Computed values

crystal, case, functional, remark, result
"W (110), bare", "reaction C3H9Si* + H2O → C3H10OSi + H* at a full inhibitor layer of chlorotrimethylsilane (bound by SiMe3Cl → SiC3H9* + Cl*; 2.0 per nm²), 1.48 nm² cell", r²SCAN+rVV10, this method missed its lab check on layers' densities and losses; a higher saddle may lie on the way, transition-state energy referenced to the reactants at infinite separation 0.06 eV; maximum activation energy from any minimum along the reaction path 1.76 eV
SiO2 in non-crystalline form, "reaction Si-O + H2S → Si-SH + H-O of one molecule with one Si-O bond, mean over 3 typical bonds", r²SCAN on r²SCAN+rVV10 geometries, "barely checked against measurements; a learned potential made the glass; probably about 0.2 eV too low, to judge by coupled cluster on molecules", transition state energy ETS (referenced to the free gas and pristine glass) 2.34 eV; barrier height from the molecule's lowest-energy configuration adjacent to the bond 2.09 eV
amorphous SiCN:H with a hydrogen content of 39 at.% (simulation cell Si36N22C28H54), "reaction Si-C + H2S → Si-SH + H-C of one molecule with one Si-C bond, at one 1.85 Å bond picked as typical, with the attacked Si bonded to 1 H, 1 N and 2 C, and the leaving C to 1 H and 3 Si at angles of 106°, 110° and 116° to the bond", r²SCAN+rVV10, "barely checked against measurements; the glass is a bond-switching model; probably about 0.2 eV too low, to judge by coupled cluster on molecules", transition state energy ETS (referenced to the free gas and pristine glass) 2.92 eV; barrier height from the molecule's lowest-energy configuration adjacent to the bond 3.14 eV
a-Si3N4 slab terminated by NH2 (4.3 nm⁻²) and NH (4.3 nm⁻²), "reaction N-H* + MoCl5 → N-MoCl4* + HCl at a full inhibitor layer of CF3C2H4SH (bound by CF3C2H4SH + NH2* → C3H4SF3* + NH3; 3.4 per nm²), less one molecule per cell,, 1.16 nm² cell", HSE06-D3(BJ)//r²SCAN+rVV10, "not checked against measurements; from a constrained structure, not a true saddle; its edge-sharing tetrahedra may be unusually reactive; one patch of a glass that a learned potential made; the reference layer relaxed to a lower form; the slab has a lower form", "transition-state energy referenced to the reactants at infinite separation -0.35 eV; transition-state energy relative to the adsorbed state 0.81 eV; change in transition-state energy due to the inhibitor (inhibited − uninhibited, most favorable site on each) 0.92 eV"
a-Al2O3 (7.2 OH/nm²), "reaction [C4H9O3P]H* + MoOCl4 → [C4H9O3P]MoOCl3* + HCl at a full inhibitor layer of butylphosphonic acid (bound by BuPO3H2 + OH* → PC4H10O3* + H2O; 5.4 per nm²), 1.11 nm² cell", r²SCAN+rVV10, "not checked against measurements; from a constrained structure, not a true saddle; one patch of a glass that a learned potential made; the reference layer relaxed to a lower form; the slab has a lower form; the true top may be higher", transition-state energy referenced to the reactants at infinite separation 0.82 eV; transition-state energy relative to the adsorbed state 1.30 eV
a-HfO2 (6.7 OH/nm²), "reaction Hf(NEtMe)4 → HfC12H32N4(H)* (in which the surface's O-H bond parts, with what it took from the surface in brackets; Hf(NEtMe)4 = tetrakis(ethylmethylamido)hafnium) at a full inhibitor layer of acetylacetone (enol) (bound by Hacac + OH* → C5H7O2* + H2O; 3.3 per nm²), less one molecule per cell,, 1.19 nm² cell", HSE06-D3(BJ)//r²SCAN+rVV10, not checked against measurements; one patch of a glass that a learned potential made, "transition-state energy referenced to the reactants at infinite separation 0.16 eV; change in transition-state energy due to the inhibitor (inhibited − uninhibited, most favorable site on each) 1.91 eV"
"Ru (0001), bare", "reaction RuCp2 → C10H9Ru* + H* (by C-H scission; RuCp2 = bis(cyclopentadienyl)ruthenium) at a full inhibitor layer of ethanol (bound by EtOH → C2H5O* + ½ H2; 5.7 per nm²), less one molecule per cell,, 1.57 nm² cell", optB88-vdW//r²SCAN+rVV10, "not checked against measurements; the inhibitors move aside, over an unknown barrier; the top may be a constrained point on the way into the layer", "transition-state energy referenced to the reactants at infinite separation -0.37 eV; change in transition-state energy due to the inhibitor (inhibited − uninhibited, most favorable site on each) 1.19 eV"
Cl-covered Si0.5Ge0.5(100)-(2×1) in which both atoms of every dimer carry one Cl each, "reaction Cl* + Ge2H6 → H* + GeH2(GeH3)Cl, 1.22 nm² cell", ωB97M-V//r²SCAN+rVV10, r2SCAN+rVV10 missed its lab check on barriers; a lower path may exist; one random arrangement of the alloy, transition-state energy referenced to the reactants at infinite separation 1.19 eV
organosilicate glass (SiCOH) with CH2 as a quarter of its bridges (modelled as Si32C16O48H32), "reaction Si-C + NH3 → Si-NH2 + H-C of one molecule with one Si-C bond, at one 1.84 Å bond picked for a low product, with the attacked Si bonded to 3 O and 1 C, and the leaving C to 2 H and 2 Si at angles of 106°, 111° and 117° to the bond", PBE0-D3(BJ) on r²SCAN+rVV10 geometries, "barely checked against measurements; the glass is a bond-switching model; probably about 0.2 eV too low, to judge by coupled cluster on molecules", transition state energy ETS (referenced to the free gas and pristine glass) 1.86 eV; barrier height from the molecule's lowest-energy configuration adjacent to the bond 2.33 eV